DFT results

With r²SCAN+rVV10, we obtain for a two-dimensional (2D) nanosheet of ZrMoSe2Te2 [Pm] (2-layer slab) an average nearest-neighbor distance of 2.664 Å, a thickness excluding van der Waals radii of 11.27 Å and an average spacing between neighboring layers of 7.221 Å.
With GGA-PBEsol, we obtain for the (10-10) surface plane of AlN (d_slab = 5.4 Å) an average nearest-neighbor distance of 1.801 Å, a distance between the top and bottom atomic planes of the slab of 3.531 Å and a shortest nearest-neighbor distance of 1.779 Å.
Calculations on the (010) surface plane of MgIn2Sb [Cm] (d_slab = 10.3 Å) with GGA-PBEsol yield an average nearest-neighbor distance of 3.028 Å, a distance between the top and bottom atomic planes of the slab of 8.827 Å and a shortest nearest-neighbor distance of 2.883 Å.
With GGA-PBE, we obtain for the (010) surface of YVSi2 [Pmc21] (10.8 Å film) an average nearest-neighbor distance of 2.534 Å, a distance between the top and bottom atomic planes of the slab of 9.620 Å and a shortest nearest-neighbor distance of 2.380 Å.
With GGA-PBEsol, we obtain for the (110) surface of WMoSi4 [Cmme] (7.8 Å film) an average nearest-neighbor distance of 2.462 Å, a distance between the top and bottom atomic planes of the slab of 7.293 Å and a shortest nearest-neighbor distance of 2.358 Å.
Calculations on the (110) surface plane of ordered Sc0.5Al0.5N [P4/mmm] (d_slab = 4.3 Å) with GGA-PBEsol yield an average nearest-neighbor distance of 2.043 Å, a distance between the top and bottom atomic planes of the slab of 2.258 Å and a shortest nearest-neighbor distance of 1.939 Å.
Calculations on the (010) surface plane of ordered Sn0.5Si0.5O2 [Cmmm] (d_slab = 6.5 Å) with GGA-PBE yield an average nearest-neighbor distance of 1.862 Å, a distance between the top and bottom atomic planes of the slab of 5.847 Å and a shortest nearest-neighbor distance of 1.744 Å.
Calculations on a (110)-oriented film of SrMgScCd (around 8 angstroms thick, outermost strontium swapped out for barium) with LDA yield an average nearest-neighbor distance of 3.029 Å, a thickness excluding van der Waals radii of 6.539 Å and a nearest-neighbor distance between a substituted site and the rest of the film of 3.482 Å.